DFT results

- Ta2O5 (tantalum pentoxide) (Pbam, No. 55), +2% axial strain in the [100] direction: PBEsol conduction-band effective mass 0.69 m0
- pyrite-type SiN2, -2.4% axial strain in the [001] direction: LDA (remark: doubtful) conduction-band effective mass 0.54 m0
- C6H10Cl4N4Sn (P-1): HSE06+D3(BJ) (remark: doubtful) conduction-band effective mass 3.26 m0
- PbFCl-type lanthanum fluorosulfide, +1% equibiaxial strain in (001), other strain components zero: PBEsol conduction-band effective mass 0.45 m0
- tetragonal perovskite strontium hafnate, -1.5% axial strain in the [110] direction: r2SCAN conduction-band effective mass 0.63 m0
- AlBN2 (Pmm2, No. 25), under 6 GPa pressure: rev-vdW-DF2 conduction-band effective mass 0.60 m0
- ZnI2 (zinc iodide), two-dimensional (2D) nanosheet: MS2 conduction-band effective mass 0.39 m0
- Cd3PbSe2Te2 (Fmm2, No. 42): PBEsol conduction-band effective mass 0.27 m0
- Al2Ti2O7 (C2/m, No. 12): mBJ conduction-band effective mass 2.01 m0
- HgBe2Te3 (Imm2, No. 44): r2SCAN (remark: doubtful) conduction-band effective mass 0.45 m0
- Ba2HfS4 (Pbam, No. 55): PBEsol conduction-band effective mass 0.49 m0
- MgCu2SiSSe3 (Cm, No. 8), (001) biaxial strain, ε = +0.8%: WC conduction-band effective mass 0.15 m0
- Lu2CN2O2 (P63/mmc, No. 194), fixed In2CN2O2 cell: r2SCAN conduction-band effective mass 0.66 m0
- Rb2CdTiO4 (I-4, No. 82): AM05 conduction-band effective mass 0.63 m0
- CoI3 (C2/m, No. 12), +0.8% axial strain in the [010] direction: LDA (remark: doubtful) conduction-band effective mass 0.96 m0
- ordered Mg0.2Cd0.8Se0.2Te0.8 (R3m, No. 160): r2SCAN conduction-band effective mass 0.13 m0
- Hg2Zn4S3Se3 (P3m1): PBEsol conduction-band effective mass 0.06 m0
- Y2C3N6 (C2/m, No. 12): AM05 conduction-band effective mass 0.78 m0
- ordered PbS0.625Se0.375 (Cm, No. 8), Cm atomic arrangement with 42% mixed pairs: r2SCAN (remark: doubtful) conduction-band effective mass 0.16 m0
- NaLi3ZrSe2S2 (Cmm2, No. 35): r2SCAN (remark: doubtful) conduction-band effective mass 1.11 m0
- Sb2O3 (antimony trioxide) (P63mc, No. 186), under 4 GPa pressure: r2SCAN conduction-band effective mass 0.42 m0
- Ba2Y2O5 (P4/mmm, No. 123): PBEsol conduction-band effective mass 0.69 m0
- Ag2SiSe2S (Cmc21, No. 36): HSE06 conduction-band effective mass 0.19 m0
- Zr2PdS6 (P-1): rev-vdW-DF2 conduction-band effective mass 0.39 m0